We ran RPBE on rescaled r²SCAN geometries on a free-standing 0.57 nm thick (001) film of tetragonal tantalum phosphide TaP (space group I4_1md) (4 atomic layers, unlike faces with the top one Ta-terminated, with 9 H atoms/nm² adsorbed in an ordered layer on the top face, in a competing spin state with moments of up to 0.17 μB that sum to 0.21 μB) (remark: the relaxation wasn't fully converged; functionals differ widely on its moments) and found that its E − E(nonmagnetic) per 5-atom cell is 0.00 eV.